Task: estimate the PBEsol on r2SCAN+rVV10 geometries result for a polar Pca2_1 HfO2(001) slab between the O faces of two RuO2(100) electrodes shorted together (8 cation planes thick, rutile RuO2 strained to fit the film, abrupt single-domain model, polarization counted from cubic fluorite) (remark: the same calculation in HSE06 missed its lab check; an electrode reconstructed; sensitive to spin).
Answer: electron barrier height for polarization directed away from the interface 3.55 eV, electron barrier height for polarization directed toward the interface 2.00 eV, hole barrier height for polarization directed away from the interface 0.79 eV and hole barrier Φh at the interface with positive bound polarization charge 2.35 eV

Q: What does rev-vdW-DF2//r2SCAN+rVV10 give for tetrakis(tert-butoxo)hafnium adsorbed on a full inhibitor layer of aniline (bound by aniline → C6H6N* + ½ H2; 1.9 per nm²) on clean Ru(0001) surface (1.57 nm² surface unit cell) (remark: not checked against measurements)?
A: The molecular adsorption energy (negative if bound) is -0.92 eV.